Computed values

the study of doping limits (r2SCAN, against HSE06's band edges) run on Sn3SiO5 (space group P21) finished: n-type doping limit (E_CBM − E_F) = 1.05 eV, p-type pinning energy relative to the VBM = 0.55 eV